DFT results

Q³ α-cristobalite SiO₂(101) surface (4.9 SiOH nm⁻²), band of the skeletal bend at CH bonded to two C and Mg (the lower in wavenumber of 2 such; 2 modes per cell) at the reacting site after the step O-SiMe3* + MgCp2 → O-Mg(C5H5)* + Si(C5H5)Me3 (earlier: SiMe3(NMe2) binds at O-H and loses NMe2 as HNMe2), 1.6 nm² cell / PBEsol (remark: not checked against measurements; the product may have lower forms; rough, from few k-points) / infrared intensity (per cell, summed over both in-plane directions) 0.3 km/mol
reactant complex of the gas-phase ligand exchange Ti(N(CH3)2)3Cp + Zn(C2H5)2 → Ti(N(CH3)2)2(C2H5)Cp + Zn(N(CH3)2)(C2H5), singlet / r2SCAN-D4//ωB97X-D3(BJ) (remark: not checked against measurements) / enthalpy at 298 K relative to the separated reactants -34.1 kJ/mol
amorphous mixed oxide of indium, gallium and zinc in the atomic proportions 2:3:1, In atom (bonded to 5 O and 1 H; to 6 O without the defect; 2.23 Å from the defect) at an O vacancy with one H 2.1 Å away (charge -1; as H on metal; the missing O was bonded to 1 In and 2 Ga; the metals nearest to the vacant site are Ga at 1.6 Å, Ga at 1.6 Å, In at 2.3 Å, Ga at 3.5 Å and Ga at 3.8 Å) / HSE06 on r2SCAN geometries (remark: such values missed their lab check, which had only other elements; a learned potential made the glass; metals trap two of the electrons, and in HSE06 such forms are almost never as stable as charge +1) / quadrupole coupling C_Q of ¹¹⁵In 159 MHz
the reaction CCHC(O)O* → CCHCO* + O* on Pt(111) / r2SCAN+rVV10//rev-vdW-DF2 (remark: not checked against measurements) / reaction energy (each species adsorbed separately) 0.18 eV